aqueous Ge-Si scission with HF₂⁻ as the etching species (Ge(OH)F₂-SiH₃ cluster for SiGe), 3 extra explicit H2O, [etchant] = 1 M, associative pathway | PBE0-D3(BJ)/SMD//B3LYP-D4 (remark: this method missed its lab check) | Gibbs free energy of association of the separated reactants into the reactant complex at 25 °C 22.2 kJ/mol | free-energy difference at 25 °C (first intermediate, an adduct, minus separated reactants) 3.0 kJ/mol | ΔG(IM2) relative to isolated reactants (adduct, T = 25 °C) 44.9 kJ/mol | TS3 free energy vs. free reactants (H transfer with Ge-Si bond rupture, 25 °C) 146.7 kJ/mol | Gibbs free energy of the product complex relative to the separated reactants at 25 °C -10.5 kJ/mol